Calculated properties

At the HSEsol level, a film with its surfaces parallel to the (110) planes of AgBr (thickness ≈ 14 Å, Cs substituted for the outermost Ag) shows a work function of 7.1 eV.